| formula | symmetry | theory | mass that the first step gives off as N2 [%] |
|---|---|---|---|
| lanthanum manganese nitride (LaMnN<sub>2</sub>) | C2, #5 | DFT (r2SCAN) | 2.4 |